Calculated properties

compound & space group & case & theory & remark & maximum zone-center phonon frequency (no LO-TO splitting) [cm^-1] \\
\hline
In$_6$PN$_4$Sb & No. 156 & - & DFT-PBEsol & without LO-TO splitting & 549 \\
Sn$_4$SSe$_7$ & No. 156 & in the Pt$_4$SSe$_7$ lattice & r²SCAN+D3(BJ) & without LO-TO splitting & 336 \\